| Compound | Symmetry | System | Functional | Atomic volume [Å3/atom] |
|---|---|---|---|---|
| HfTi2N3 | C2/m | -0.5% biaxial strain in the (010) plane | r2SCAN | 10.2 |